ZrPtS₂Se₂ (space group No. 6)
functional: PBE+D3(BJ)
K0: 43 GPa

RbKBaSr₅ (space group No. 38)
functional: PET-OMat-S (machine-learned potential)
K0: 8 GPa

ZrTiGeSi₃ (space group No. 5)
functional: SevenNet-l3i5 (machine-learned potential)
K0: 113 GPa

Ti3Pt3GeSi2 (space group P-62m)
functional: PET-OMat-S (machine-learned potential)
K0: 173 GPa

Ga5AlSb5P (space group Cm)
functional: PET-MAD-S 1.6 (machine-learned potential)
K0: 52 GPa

MgSiO3 (space group R3c)
functional: SevenNet-l3i5+D3(BJ) (machine-learned potential)
K0: 224 GPa
experimental value: MgSiO3 (ilmenite): bulk modulus 212 GPa (isothermal)

InGa4P2Sb3 (space group Imm2)
functional: PET-MAD-S 1.6 (machine-learned potential)
K0: 56 GPa

In₂GaAlO₆ (space group No. 148)
functional: SevenNet-0+D3(BJ) (machine-learned potential)
K0: 150 GPa

InGaAlAs₃ (space group No. 156)
functional: MACE-MPA-0 (machine-learned potential)
K0: 61 GPa

cubic perovskite cesium strontium fluoride
functional: PBE
K0: 39 GPa

In₂Ga₄As₅Sb (space group No. 8)
functional: MACE-MPA-0 (machine-learned potential)
K0: 52 GPa

H₄MgZnO₄ (space group No. 12)
functional: PBE+D3(BJ)
K0: 57 GPa